Simulation summary

formula & symmetry & system & functional & remark & result \\
\hline
wurtzite AlN with 25% Mg and 12.5% V on the cation sublattice & - & fully relaxed, single Al30Mg12V6N48 SQS, single domain & hybrid DFT (HSE06) & not checked against measurements & elastic constant C11 317 GPa; elastic constant C12 127 GPa; elastic constant C13 111 GPa; elastic constant C33 251 GPa; elastic constant C44 95 GPa \\
gaseous Al(allyl)2⁻ & - & anion of: bis(allyl)aluminium & ωB97M-V//ωB97X-D3(BJ) & - & ground-state spin multiplicity 1 \\
zinc-blende GeSi & F-43m, cubic & Fe interstitial (Fe_i) & DD-RSH-CAM & a lower state may be missing; a charge may not be stable; this method missed its lab check & highest stable charge 2 e \\
InGaZnO4 in a low-density amorphous state at 5.24 g/cm³ & - & In atom (bonded to 4 O; 3.59 Å from the defect) at an O vacancy holding one H (charge -1; as H on metal; the missing O was bonded to 2 In, 1 Ga and 1 Zn; nearest metals Zn at 1.8 Å, Ga at 1.9 Å, In at 2.0 Å, In at 2.6 Å and In at 3.8 Å) & LAK on r²SCAN geometries & such values missed their lab check, which had only other elements; a learned potential made the glass; it may ionize in a larger cell; metals trap two of the electrons, and in HSE06 such forms are almost never as stable as charge +1 & quadrupole coupling C_Q of ¹¹⁵In 275 MHz \\
wurtzite GaN doped with Sc (41.7% of all cation sites), with the dopants filling adjacent c-planes in sequence & - & Ga28Sc20N48 supercell, cell shape and volume relaxed to zero stress & hybrid DFT (HSE06) & - & lattice constant a 3.314 Å; lattice constant c 5.297 Å \\
solid C14H42Si7 (SMILES C[Si](C)(C)[Si]1([Si](C)(C)C)[Si](C)(C)[Si](C)(C)[Si](C)(C)[Si]1(C)C) & - & molecules packed in space group C2, Z(primitive) = 2 & rev-vdW-DF2 & - & density 1.043 g/cm³; lattice constant along the unique axis 10.948 Å \\
Al(CH3)2Br* → Al(CH3)2* + Br* on Mo(111) & - & - & harmonic transition-state theory on optB88-vdW//rev-vdW-DF2 & the same calculation in rev-vdW-DF2 missed its lab check on barriers & log10 of the forward rate constant in s⁻¹ (200 °C) 10.6; log10 of the forward rate constant in s⁻¹ (300 °C) 10.9; log10 of the forward rate constant in s⁻¹ (400 °C) 11.1; log10 of the backward rate constant in s⁻¹ (300 °C, per site at unit coverages) 8.4; log10 of the reaction probability per collision from the gas (300 °C) 0.0 \\
SiMeCl3 adsorbed on hydroxylated monoclinic ZrO2(-111), with 4.5 bridging OH per nm² & - & molecular adsorption, coverage 0.75 nm⁻² & r²SCAN+rVV10 & partly dissociated, with a bond stretched by over 18%; at best metastable, as a reacted form is lower in r2SCAN+rVV10; a bond of the surface opens & shortest bond from adsorbate Cl to surface Zr 2.61 Å; shortest bond from adsorbate Si to surface O 1.70 Å; shortest hydrogen bond (O-H···Cl, from the surface's H to the acceptor) 2.09 Å; largest change in Si-Cl bond length on adsorption 0.479 Å; largest change in Si-C bond length on adsorption 0.049 Å; largest change in C-H bond length on adsorption -0.005 Å \\
hydrogenated silicon nitride glass (SiN:H, H atomic fraction 20%) represented by Si44N62H26 & - & reaction Si-H + CH3OH → Si-OCH3 + H2 of one molecule with one Si-H bond, single 1.47 Å bond chosen as typical, d(Si–H) = 1.47 Å and d(Si–N) = 1.69, 1.70, 1.71 Å at the attacked Si, leaving H coordinated to 1 Si & r²SCAN on r²SCAN+rVV10 geometries & barely checked against measurements; the glass is a bond-switching model; probably about 0.2 eV too low, to judge by coupled cluster on molecules & transition-state energy (relative to the free gas and the empty glass) 2.23 eV; activation barrier (from the molecule's lowest state beside the bond) 2.77 eV \\
the reaction Zn(C2H5)(acac)* → Zn(C2H5)* + acac* on Ru(0001) & - & acac: acetylacetonate & harmonic transition-state theory on rev-vdW-DF2 & this method missed its lab check on barriers & log10 of the forward rate constant in s⁻¹ (200 °C) 11.6; log10 of the forward rate constant in s⁻¹ (300 °C) 11.8; log10 of the forward rate constant in s⁻¹ (400 °C) 12.0; log10 of the backward rate constant in s⁻¹ (300 °C, per site at unit coverages) 10.1; log10 of the reaction probability per collision from the gas (300 °C) 0.0 \\
zinc blende Zn0.67Mg0.33O with Ge on 2.08% of the cation sites and compensating vacancies on 2.08% of the cation sites & - & stress-free, one quasi-random Zn30Mg16GeO48 cell & DFT (r2SCAN) & not checked against measurements & energy relative to the wurtzite phase 31.9 meV per formula unit \\
amorphous Ga-Zn mixed oxide with a molar Ga-to-Zn ratio of 1:1 & - & O atom (bonded to 2 Ga and 1 Zn; 2.73 Å from the defect) (the lower in shift of 2 such) at an O vacancy holding two H (charge 0; as two H on metals; the missing O was bonded to 2 Ga and 2 Zn; nearest metals Ga at 1.9 Å, Zn at 2.3 Å, Zn at 2.7 Å, Zn at 3.0 Å and Ga at 3.0 Å) & DFT (r2SCAN) & not checked against measurements; a learned potential made the glass; with the core hole its sign may differ & initial-state O 1s binding-energy shift (relative to its element's mean in the defect-free film) -0.14 eV; initial-state O 1s binding-energy shift (relative to the same atom without the defect) 0.03 eV \\